First-principles data

| Compound | Symmetry | Functional | E<sub>f</sub> [eV/atom] |
|---|---|---|---|
| AlBN<sub>2</sub> | P3m1 | PET-OMat-S (machine-learned potential) | -0.98 |
| WMoSe<sub>4</sub> (tungsten molybdenum selenide) | Pmma | r2SCAN+D3(BJ) | -0.68 |